CsRbTeI6 [F-43m], +3% uniaxial strain along [001] | GGA-PBE | volume 49 Å³ per atom